At the HSE06 level, an As vacancy near the interface of HfO2 on GaAs(110) (5.0 Å into the GaAs from interface 1, the upper (110) face of GaAs against HfO2, at a site bonded to 4 Ga) (remark: one site in one model; a metastable level; this method missed its lab check; includes rebonding) shows a vertical CTL from q = 0 to q = -1 with respect to the GaAs VBM of 1.24 eV, a reorganization energy in the final charge state, q = 0 → -1 of 0.53 eV, a vertical CTL from q = -1 to q = 0 with respect to the GaAs VBM of -0.01 eV, a reorganization energy in the final charge state, q = -1 → 0 of 0.72 eV and a mass-weighted distortion ΔQ (0/-1) of 12.8 amu^½ Å.
At the HSE06 level, a normal As–As bond in the vicinity of the GaAs(001)/Al₂O₃ interface (GaAs with As termination) (1.0 Å into the GaAs from interface 1, the upper As-terminated (001) face of GaAs against Al2O3, at a site bonded to 1 As + 2 Ga) (remark: one site in one model; one charge is only metastable; this method missed its lab check; includes rebonding) shows a vertical CTL from q = -1 to q = 0 with respect to the GaAs VBM of 0.71 eV, a reorganization energy in the final charge state, q = -1 → 0 of 0.81 eV and a mass-weighted distortion ΔQ (0/-1) of 13.6 amu^½ Å.